r²SCAN shifted to the HSE06 gap gives palmierite-type O$_8$Pb$_3$V$_2$ a photon energy at which the direct absorption coefficient reaches 1 μm⁻¹ of 4.37 eV, a computed absorption onset relative to the band gap of 0.07 eV, a photon energy at which the direct absorption coefficient reaches 10 μm⁻¹ of 4.46 eV, an absorption coefficient at 589 nm from direct transitions of 0.00 per μm and a maximum theoretical PV efficiency for a 0.5-micrometer-thick absorber (direct absorption only) of 0.0 %.
r²SCAN shifted to the HSE06 gap gives GeNa$_2$NpO$_6$ (space group P4$_2$/m, #84) a photon energy at which the direct absorption coefficient reaches 1 μm⁻¹ of 4.38 eV, a computed absorption onset relative to the band gap of 0.37 eV, a photon energy at which the direct absorption coefficient reaches 10 μm⁻¹ of 5.41 eV, an absorption coefficient at 589 nm from direct transitions of 0.00 per μm and a maximum theoretical PV efficiency for a 0.5-micrometer-thick absorber (direct absorption only) of 0.0 %.
r²SCAN+U+rVV10 shifted to the HSE06 gap gives Br$_7$Cs$_3$Mn$_2$ (space group I4/mmm, #139) a photon energy at which the direct absorption coefficient reaches 1 μm⁻¹ of 4.79 eV, a computed absorption onset relative to the band gap of 0.38 eV, a photon energy at which the direct absorption coefficient reaches 10 μm⁻¹ of 5.09 eV, an absorption coefficient at 589 nm from direct transitions of 0.00 per μm and a maximum theoretical PV efficiency for a 0.5-micrometer-thick absorber (direct absorption only) of 0.0 %.
r²SCAN+rVV10 shifted to the HSE06 gap gives C$_5$H$_9$BCl$_3$CuNO$_3$ (space group Cc, #9) a photon energy at which the direct absorption coefficient reaches 1 μm⁻¹ of 3.47 eV, a computed absorption onset relative to the band gap of 0.09 eV, a photon energy at which the direct absorption coefficient reaches 10 μm⁻¹ of 4.54 eV, an absorption coefficient at 589 nm from direct transitions of 0.00 per μm and a maximum theoretical PV efficiency for a 0.5-micrometer-thick absorber (direct absorption only) of 0.9 %.
r²SCAN shifted to the HSE06 gap gives Rb₂KSnF₈ (space group P2/m) a photon energy at which the direct absorption coefficient reaches 1 μm⁻¹ of 4.38 eV, a computed absorption onset relative to the band gap of 0.28 eV, a photon energy at which the direct absorption coefficient reaches 10 μm⁻¹ of 5.34 eV, an absorption coefficient at 589 nm from direct transitions of 0.00 per μm and a maximum theoretical PV efficiency for a 0.5-micrometer-thick absorber (direct absorption only) of 0.0 %.
r²SCAN+U shifted to the HSE06 gap gives CaO$_5$V$_2$ (space group Cmcm, #63) a photon energy at which the direct absorption coefficient reaches 1 μm⁻¹ of 3.58 eV, a computed absorption onset relative to the band gap of 0.02 eV, a photon energy at which the direct absorption coefficient reaches 10 μm⁻¹ of 4.16 eV, an absorption coefficient at 589 nm from direct transitions of 0.00 per μm and a maximum theoretical PV efficiency for a 0.5-micrometer-thick absorber (direct absorption only) of 0.8 %.
r²SCAN+rVV10 shifted to the HSE06 gap gives CsTl(SH)2 (space group I4/m) a photon energy at which the direct absorption coefficient reaches 1 μm⁻¹ of 2.99 eV, a computed absorption onset relative to the band gap of 0.17 eV, a photon energy at which the direct absorption coefficient reaches 10 μm⁻¹ of 3.73 eV, an absorption coefficient at 589 nm from direct transitions of 0.00 per μm and a maximum theoretical PV efficiency for a 0.5-micrometer-thick absorber (direct absorption only) of 4.7 %.
r²SCAN+U+rVV10 shifted to the HSE06 gap predicts that Cl$_6$InNiTl (space group P312, #149) has a photon energy at which the direct absorption coefficient reaches 1 μm⁻¹ of 4.02 eV, a computed absorption onset relative to the band gap of 0.20 eV, a photon energy at which the direct absorption coefficient reaches 10 μm⁻¹ of 4.82 eV, an absorption coefficient at 589 nm from direct transitions of 0.00 per μm and a maximum theoretical PV efficiency for a 0.5-micrometer-thick absorber (direct absorption only) of 0.0 %.
r²SCAN shifted to the HSE06 gap gives BaO$_6$P$_2$ (space group P2$_1$/c, #14) a photon energy at which the direct absorption coefficient reaches 1 μm⁻¹ of 8.27 eV, a computed absorption onset relative to the band gap of 0.72 eV, a photon energy at which the direct absorption coefficient reaches 10 μm⁻¹ of 9.00 eV, an absorption coefficient at 589 nm from direct transitions of 0.00 per μm and a maximum theoretical PV efficiency for a 0.5-micrometer-thick absorber (direct absorption only) of 0.0 %.
r²SCAN shifted to the HSE06 gap predicts that F$_6$Fr$_2$Pt (space group P$\bar{3}$m1, #164) has a photon energy at which the direct absorption coefficient reaches 1 μm⁻¹ of 5.07 eV, a computed absorption onset relative to the band gap of 0.13 eV, a photon energy at which the direct absorption coefficient reaches 10 μm⁻¹ of 7.21 eV, an absorption coefficient at 589 nm from direct transitions of 0.00 per μm and a maximum theoretical PV efficiency for a 0.5-micrometer-thick absorber (direct absorption only) of 0.0 %.
r²SCAN shifted to the HSE06 gap gives GdO$_9$Ta$_3$ (space group P$\bar{1}$, #2) a photon energy at which the direct absorption coefficient reaches 1 μm⁻¹ of 4.74 eV, a computed absorption onset relative to the band gap of 0.40 eV, a photon energy at which the direct absorption coefficient reaches 10 μm⁻¹ of 5.06 eV, an absorption coefficient at 589 nm from direct transitions of 0.00 per μm and a maximum theoretical PV efficiency for a 0.5-micrometer-thick absorber (direct absorption only) of 0.0 %.
r²SCAN shifted to the HSE06 gap gives vanthoffite MgNa$_6$O$_{16}$S$_4$ a photon energy at which the direct absorption coefficient reaches 1 μm⁻¹ of 8.64 eV, a computed absorption onset relative to the band gap of 1.22 eV, a photon energy at which the direct absorption coefficient reaches 10 μm⁻¹ of 9.43 eV, an absorption coefficient at 589 nm from direct transitions of 0.00 per μm and a maximum theoretical PV efficiency for a 0.5-micrometer-thick absorber (direct absorption only) of 0.0 %.
r²SCAN+U shifted to the HSE06 gap predicts that GaMgMnO$_4$ (space group P4$_1$22, #91) has a photon energy at which the direct absorption coefficient reaches 1 μm⁻¹ of 3.32 eV, a computed absorption onset relative to the band gap of 0.08 eV, a photon energy at which the direct absorption coefficient reaches 10 μm⁻¹ of 5.09 eV, an absorption coefficient at 589 nm from direct transitions of 0.00 per μm and a maximum theoretical PV efficiency for a 0.5-micrometer-thick absorber (direct absorption only) of 0.9 %.
r²SCAN shifted to the HSE06 gap gives I$_3$NdO$_9$ (space group P2$_1$/c, #14) (remark: 4f levels left out) a photon energy at which the direct absorption coefficient reaches 1 μm⁻¹ of 4.94 eV, a computed absorption onset relative to the band gap of 0.03 eV, a photon energy at which the direct absorption coefficient reaches 10 μm⁻¹ of 5.18 eV, an absorption coefficient at 589 nm from direct transitions of 0.00 per μm and a maximum theoretical PV efficiency for a 0.5-micrometer-thick absorber (direct absorption only) of 0.0 %.
r²SCAN shifted to the HSE06 gap predicts that K$_2$LiO$_4$V (space group Cmc2$_1$, #36) has a photon energy at which the direct absorption coefficient reaches 1 μm⁻¹ of 5.63 eV, a computed absorption onset relative to the band gap of 0.02 eV, a photon energy at which the direct absorption coefficient reaches 10 μm⁻¹ of 5.76 eV, an absorption coefficient at 589 nm from direct transitions of 0.00 per μm and a maximum theoretical PV efficiency for a 0.5-micrometer-thick absorber (direct absorption only) of 0.0 %.
r²SCAN shifted to the HSE06 gap gives Cd$_2$(BO$_3$)(OH)·H$_2$O (space group P1, #1) a photon energy at which the direct absorption coefficient reaches 1 μm⁻¹ of 4.29 eV, a computed absorption onset relative to the band gap of 0.72 eV, a photon energy at which the direct absorption coefficient reaches 10 μm⁻¹ of 5.64 eV, an absorption coefficient at 589 nm from direct transitions of 0.00 per μm and a maximum theoretical PV efficiency for a 0.5-micrometer-thick absorber (direct absorption only) of 0.0 %.